DFT results

With HSE06 on r²SCAN geometries, we obtain for a Ga atom (bonded to 4 O; 3.53 Å from the defect) at an O vacancy holding one H (charge +1; as H on metal; the missing O was bonded to 1 In, 2 Ga and 1 Zn; nearest metals Ga at 1.9 Å, Ga at 2.2 Å, In at 2.3 Å, Zn at 2.5 Å and Ga at 3.0 Å) in a-InGaZnO4 (low density, 4.75 g/cc) (remark: such values missed their lab check; a learned potential made the glass) a quadrupole coupling C_Q of ⁷¹Ga of 10.5 MHz. Calculations on a Ga atom (bonded to 5 O; 2.94 Å from the defect) at an O vacancy holding one H (charge -1; as H on metal; the missing O was bonded to 3 Ga; nearest metals Ga at 1.8 Å, Ga at 1.9 Å, Ga at 2.4 Å, Ga at 3.3 Å and Ga at 3.6 Å) in amorphous Ga2O3 (a-Ga2O3) with LAK on r²SCAN geometries (remark: such values missed their lab check; a learned potential made the glass; metals trap two of the electrons, and in HSE06 such forms are almost never as stable as charge +1) yield a quadrupole coupling C_Q of ⁷¹Ga of 13.1 MHz.